First-principles data

compound, symmetry, theory, energy relative to the anatase structure [meV/atom]
cubic TiO2, Fm-3m, DFT-PBEsol, 250.3